First-principles data

formula & space group & case & functional & remark & isotropic hf interaction constant a of ⁶⁹Ga [MHz] & Ga-69 dipolar hyperfine constant A$_{dip}$ (A∥ = A$_{iso}$ + 2A_dip) [MHz] \\
\hline
hexagonal gallium(III) nitride & - & defect pair of a Mg dopant on a Ga site and a F dopant on a N site, charge 0, spin 1/2, about C1 symmetry, nucleus: Ga with 4 N at 1.94 to 1.95 Å, 3.14 Å from the atom with the most spin & HSE06 & this charge is never the stable one; the isotropic part lacks core polarization & 71.7 & 3.34 \\
β-Ga2O3 & C2/m & Li on Ga's site next to interstitial Li, charge 0, spin 1/2, on the Ga site with 4 O at a mean 1.84 Å, about C1 symmetry, nucleus: Ga with 6 O at 1.93 to 2.06 Å, 2.0 Å from the atom with the most spin & PBEsol on HSE06 geometries & a lower, rearranged state exists; the isotropic part lacks core polarization & -56.2 & 0.28 \\
cubic gallium(III) arsenide & - & defect pair of a Ga-on-As antisite defect and a C dopant on an As site, charge 0, spin 1/2, about Cs symmetry, nucleus: Ga with 3 Ga at 2.38 to 2.52 Å, part of the defect and with the most spin & DD-PBE0 on HSE06 geometries & probably depends on the cell's size; the isotropic part lacks core polarization & -77.0 & 72.7 \\
3C-gallium(III) phosphide & - & defect pair of a vacant P site and a Zn dopant on a Ga site, charge +1, spin 1/2, about C3v symmetry, nucleus: Ga with 3 P at 2.32 Å, with the most spin, mean of 3 alike & DD-PBE0 on HSE06 geometries & this charge is never the stable one; the isotropic part lacks core polarization & 117 & 36.3 \\